DFT results

tungsten (Im-3m) (shear plane (123), shear direction [-1-11], remaining stresses zero) was studied in r²SCAN, where its bond length d of the most stretched W–W pair at a shear strain of 0% equals 3.167 Å, its bond length d of the most stretched W–W pair at a shear strain of 1.4% equals 3.187 Å, its bond length d of the most stretched W–W pair at a shear strain of 3.5% equals 3.218 Å, its bond length d of the most stretched W–W pair at a shear strain of 7% equals 3.273 Å, its bond length d of the most stretched W–W pair at a shear strain of 10.5% equals 3.332 Å and its bond length d of the most stretched W–W pair at a shear strain of 14% equals 3.393 Å.